A dilute Pd impurity in niobium arsenide (I4₁md, tetragonal) was studied in DFT-r2SCAN (remark: it replaces Nb; with a chemical potential of -1.35 eV for the replaced atom), where its solution energy referenced to the solute's elemental chemical potential equals 1.30 eV.